{"formula": "2H-LaBr2", "xc": "r2SCAN+rVV10", "electron DOS effective mass [m_e]": 10, "effective density of states for electrons at room temperature [cm⁻³]": 8.3e+20, "gap to the next-higher conduction band in the same spin channel [eV]": 0.54, "effective mass of holes [m_e]": 1.3, "mdh* [m_e]": 2.9, "NV (300 K) [cm⁻³]": 1.2e+20}
{"formula": "CsCuS6", "sg": "#2", "xc": "r2SCAN+rVV10", "electron DOS effective mass [m_e]": 1.3, "effective density of states for electrons at room temperature [cm⁻³]": 3.5e+19, "splitting between the lowest and second-lowest conduction bands [eV]": 0.09, "effective mass of holes [m_e]": 1.9, "mdh* [m_e]": 1.8, "NV (300 K) [cm⁻³]": 5.9e+19}
{"formula": "NiAlAtO6", "sg": "P42nm", "xc": "r2SCAN+U", "electron DOS effective mass [m_e]": 0.31, "effective density of states for electrons at room temperature [cm⁻³]": 4.4e+18, "gap to the next-higher conduction band in the same spin channel [eV]": 0.93, "effective mass of holes [m_e]": 11, "mdh* [m_e]": 12, "NV (300 K) [cm⁻³]": 1e+21}
{"formula": "RbNa2PdO2", "sg": "#58", "xc": "r²SCAN", "electron DOS effective mass [m_e]": 14, "effective density of states for electrons at room temperature [cm⁻³]": 1.3e+21, "gap to the next-higher conduction band in the same spin channel [eV]": 0.00, "mdh* [m_e]": 27, "NV (300 K) [cm⁻³]": 3.4e+21, "separation of the two highest valence bands in the VBM spin channel [eV]": 0.00}
{"formula": "ordered RaZr0.5Ti0.5O3", "sg": "#225", "xc": "r²SCAN", "electron DOS effective mass [m_e]": 4.0, "effective density of states for electrons at room temperature [cm⁻³]": 2e+20, "splitting between the lowest and second-lowest conduction bands [eV]": 0.00, "effective mass of holes [m_e]": 2.4, "mdh* [m_e]": 11, "NV (300 K) [cm⁻³]": 8.9e+20}
{"formula": "KNa2YSi6O15", "sg": "#74", "xc": "r²SCAN", "electron DOS effective mass [m_e]": 0.51, "effective density of states for electrons at room temperature [cm⁻³]": 9.1e+18, "splitting between the lowest and second-lowest conduction bands [eV]": 1.77, "effective mass of holes [m_e]": 3.4, "mdh* [m_e]": 6.5, "NV (300 K) [cm⁻³]": 4.2e+20}
{"formula": "KBH4", "sg": "#166", "xc": "r²SCAN", "electron DOS effective mass [m_e]": 1.4, "effective density of states for electrons at room temperature [cm⁻³]": 4.3e+19, "splitting between the lowest and second-lowest conduction bands [eV]": 1.17, "effective mass of holes [m_e]": 4.9, "mdh* [m_e]": 6.5, "NV (300 K) [cm⁻³]": 4.2e+20}
{"formula": "GaMo4Se8", "sg": "#160", "xc": "r²SCAN", "electron DOS effective mass [m_e]": 3.3, "effective density of states for electrons at room temperature [cm⁻³]": 1.5e+20, "gap to the next-higher conduction band in the same spin channel [eV]": 0.80, "separation between Ec↑ and Ec↓ [eV]": 0.75, "effective mass of holes [m_e]": 7.1, "mdh* [m_e]": 7.7}
{"formula": "Rb3NbS4", "sg": "#62", "xc": "r2SCAN+rVV10", "electron DOS effective mass [m_e]": 2.6, "effective density of states for electrons at room temperature [cm⁻³]": 1.1e+20, "splitting between the lowest and second-lowest conduction bands [eV]": 0.02, "effective mass of holes [m_e]": 3.7, "mdh* [m_e]": 3.3, "NV (300 K) [cm⁻³]": 1.5e+20}
{"formula": "RbAg2HfF8", "sg": "#12", "xc": "r²SCAN", "electron DOS effective mass [m_e]": 8.8, "effective density of states for electrons at room temperature [cm⁻³]": 6.6e+20, "gap to the next-higher conduction band in the same spin channel [eV]": 3.26, "separation between Ec↑ and Ec↓ [eV]": 3.21, "effective mass of holes [m_e]": 8.5, "mdh* [m_e]": 5.3}
{"formula": "Mg7SiN6", "sg": "Ibam", "xc": "r²SCAN", "electron DOS effective mass [m_e]": 0.28, "effective density of states for electrons at room temperature [cm⁻³]": 3.7e+18, "splitting between the lowest and second-lowest conduction bands [eV]": 1.69, "effective mass of holes [m_e]": 1.3, "mdh* [m_e]": 1.3, "NV (300 K) [cm⁻³]": 3.8e+19}
{"formula": "K10O3I4", "sg": "#139", "xc": "r2SCAN+rVV10", "electron DOS effective mass [m_e]": 0.35, "effective density of states for electrons at room temperature [cm⁻³]": 5.3e+18, "splitting between the lowest and second-lowest conduction bands [eV]": 0.34, "effective mass of holes [m_e]": 2.2, "mdh* [m_e]": 4.5, "NV (300 K) [cm⁻³]": 2.4e+20}
{"formula": "Sr5SnSe6", "sg": "#12", "xc": "r2SCAN+rVV10", "electron DOS effective mass [m_e]": 1.0, "effective density of states for electrons at room temperature [cm⁻³]": 2.5e+19, "splitting between the lowest and second-lowest conduction bands [eV]": 0.53, "effective mass of holes [m_e]": 2.7, "mdh* [m_e]": 4.0, "NV (300 K) [cm⁻³]": 2e+20}
{"formula": "Cs3Ca2F7", "sg": "#139", "xc": "r²SCAN", "electron DOS effective mass [m_e]": 0.53, "effective density of states for electrons at room temperature [cm⁻³]": 9.8e+18, "splitting between the lowest and second-lowest conduction bands [eV]": 0.38, "effective mass of holes [m_e]": 4.5, "mdh* [m_e]": 11, "NV (300 K) [cm⁻³]": 9.3e+20}
{"formula": "CdPuO4", "sg": "#65", "xc": "r²SCAN", "electron DOS effective mass [m_e]": 17, "effective density of states for electrons at room temperature [cm⁻³]": 1.7e+21, "gap to the next-higher conduction band in the same spin channel [eV]": 0.31, "effective mass of holes [m_e]": 2.2, "mdh* [m_e]": 8.3, "NV (300 K) [cm⁻³]": 6e+20}
{"formula": "Sr2BiBr", "sg": "#166", "xc": "r2SCAN+rVV10", "electron DOS effective mass [m_e]": 0.22, "effective density of states for electrons at room temperature [cm⁻³]": 2.6e+18, "splitting between the lowest and second-lowest conduction bands [eV]": 1.60, "effective mass of holes [m_e]": 1.3, "mdh* [m_e]": 1.9, "NV (300 K) [cm⁻³]": 6.7e+19}
{"formula": "La2ZnRuO6", "sg": "#148", "xc": "r²SCAN", "electron DOS effective mass [m_e]": 2.9, "effective density of states for electrons at room temperature [cm⁻³]": 1.2e+20, "gap to the next-higher conduction band in the same spin channel [eV]": 0.24, "separation between Ec↑ and Ec↓ [eV]": 1.54, "effective mass of holes [m_e]": 6.2, "mdh* [m_e]": 8.8}
{"formula": "Fr2TlSbI6", "sg": "Fm-3m", "xc": "r2SCAN+rVV10", "electron DOS effective mass [m_e]": 0.83, "effective density of states for electrons at room temperature [cm⁻³]": 1.9e+19, "splitting between the lowest and second-lowest conduction bands [eV]": 0.00, "effective mass of holes [m_e]": 0.089, "mdh* [m_e]": 0.081, "NV (300 K) [cm⁻³]": 5.8e+17}
{"formula": "InSnCl3", "sg": "R3c", "xc": "r2SCAN+rVV10", "electron DOS effective mass [m_e]": 3.4, "effective density of states for electrons at room temperature [cm⁻³]": 1.6e+20, "splitting between the lowest and second-lowest conduction bands [eV]": 0.00, "effective mass of holes [m_e]": 4.2, "mdh* [m_e]": 12, "NV (300 K) [cm⁻³]": 1.1e+21}
{"formula": "Na2MnZr2Te6", "sg": "#12", "xc": "r2SCAN+rVV10", "electron DOS effective mass [m_e]": 2.5, "effective density of states for electrons at room temperature [cm⁻³]": 1e+20, "gap to the next-higher conduction band in the same spin channel [eV]": 0.01, "effective mass of holes [m_e]": 0.58, "mdh* [m_e]": 1.3, "NV (300 K) [cm⁻³]": 3.7e+19}
{"formula": "TlAgMnCl4", "sg": "#11", "xc": "r2SCAN+U+rVV10", "electron DOS effective mass [m_e]": 0.55, "effective density of states for electrons at room temperature [cm⁻³]": 1e+19, "gap to the next-higher conduction band in the same spin channel [eV]": 0.41, "effective mass of holes [m_e]": 3.1, "mdh* [m_e]": 4.0, "NV (300 K) [cm⁻³]": 2e+20}
{"formula": "Rb5AgO2(CO3)", "sg": "#25", "xc": "r2SCAN+rVV10", "electron DOS effective mass [m_e]": 2.0, "effective density of states for electrons at room temperature [cm⁻³]": 7.1e+19, "splitting between the lowest and second-lowest conduction bands [eV]": 1.11, "effective mass of holes [m_e]": 2.2, "mdh* [m_e]": 4.7, "NV (300 K) [cm⁻³]": 2.5e+20}
{"formula": "CsZr2(PO4)3", "sg": "#167", "xc": "r²SCAN", "electron DOS effective mass [m_e]": 6.0, "effective density of states for electrons at room temperature [cm⁻³]": 3.7e+20, "splitting between the lowest and second-lowest conduction bands [eV]": 0.00, "effective mass of holes [m_e]": 8.0, "mdh* [m_e]": 6.6, "NV (300 K) [cm⁻³]": 4.2e+20}
{"formula": "SrCa5Te6", "sg": "#12", "xc": "r2SCAN+rVV10", "electron DOS effective mass [m_e]": 0.93, "effective density of states for electrons at room temperature [cm⁻³]": 2.3e+19, "splitting between the lowest and second-lowest conduction bands [eV]": 0.51, "effective mass of holes [m_e]": 0.61, "mdh* [m_e]": 1.1, "NV (300 K) [cm⁻³]": 2.8e+19}